First-principles data

According to r²SCAN, the (201) surface of HoPdGa (Pnma) has a surface energy per unit area of 1.38 J/m².

At the r²SCAN level, the (21-30) surface of LuAlO3 (P63/mmc) shows a surface energy per unit area of 1.26 J/m².

At the r²SCAN level, the (211) facet of cubic Pd-Cu-In compound Pd3CuIn4 (Im-3m, No. 229) shows a surface energy per unit area of 0.93 J/m².

At the r²SCAN level, the (20-1) surface of ZnAlP2N5 (Cm) (remark: may be polar) shows a surface energy per unit area of 1.43 J/m².

According to r²SCAN, the (116) facet of tetragonal GeSi3 (I-42d, No. 122) (remark: may be polar) has a surface energy per unit area of 1.46 J/m².

At the r²SCAN level, the (010) surface of CaSnO3 (Pnma) shows a surface energy per unit area of 1.39 J/m².

At the r²SCAN level, the (33-2) facet of monoclinic LiMg2GeP3 (Cc, No. 9) shows a surface energy per unit area of 0.74 J/m².

At the r²SCAN level, the (011) surface of ScSbTe3 (Fddd) shows a surface energy per unit area of 0.24 J/m².

According to r²SCAN, the (210) facet of tetragonal barium scandium oxide Ba2Sc2O5 (P4/mmm, No. 123) has a surface energy per unit area of 0.89 J/m².

At the r²SCAN level, the (010) facet of orthorhombic ZnGa2GeN4 (Pmn21, No. 31) shows a surface energy per unit area of 1.82 J/m².

According to r²SCAN, the (110) facet of tetragonal Ta-Tc compound Ta3Tc (P4/nmm, No. 129) has a surface energy per unit area of 2.96 J/m².

According to r²SCAN, the (001) facet of orthorhombic Au-Hg compound Au3Hg (Pmma, No. 51) has a surface energy per unit area of 0.62 J/m².

At the r²SCAN level, the (201) facet of tetragonal beryllium palladium oxide Be2PdO3 (P42/mmc, No. 131) (remark: may be polar) shows a surface energy per unit area of 1.37 J/m².

According to r²SCAN, the (211) surface of MnAu3 (Pm-3m) has a surface energy per unit area of 1.05 J/m².

At the r²SCAN level, the (100) surface of LaDyTi2O5S2 (I4mm) shows a surface energy per unit area of 1.03 J/m².

According to r²SCAN, the (111) facet of sulvanite-type copper vanadium telluride (P-43m, No. 215) (remark: may be polar) has a surface energy per unit area of 0.53 J/m².

At the r2SCAN+rVV10 level, the (101) facet of orthorhombic KBeP3O9 (P212121, No. 19) shows a surface energy per unit area of 0.69 J/m².

At the r2SCAN+rVV10 level, the (1-10) facet of triclinic Bi4(O2)F10 (P-1, No. 2) shows a surface energy per unit area of 0.61 J/m².

According to r²SCAN, the (001) facet of orthorhombic strontium zirconate (Pnma, No. 62) has a surface energy per unit area of 1.31 J/m².

According to r²SCAN, the (100) facet of cubic lead zinc oxide Pb3ZnO4 (I-43m, No. 217) (remark: perhaps lowered by a distortion) has a surface energy per unit area of 0.36 J/m².

At the r²SCAN level, the (201) facet of monoclinic Mn2GeO6 (C2/m, No. 12) shows a surface energy per unit area of 0.40 J/m².

According to r2SCAN+rVV10, the (001) facet of orthorhombic lithium gallium antimonide LiGaSb2 (Pca21, No. 29) (remark: perhaps lowered by a distortion) has a surface energy per unit area of 0.50 J/m².

At the r²SCAN level, the (011) facet of orthorhombic sodium lead lanthanum selenide NaPb2LaSe4 (Imma, No. 74) shows a surface energy per unit area of 0.31 J/m².

At the r²SCAN level, the (10-1) facet of monoclinic barium lead bismuth oxide Ba2PbBiO6 (C2/m, No. 12) shows a surface energy per unit area of 0.66 J/m².